DFT results

With r²SCAN+rVV10, we obtain for Ag3BiTe4 (C2/m) a formation energy of -0.08 eV/atom.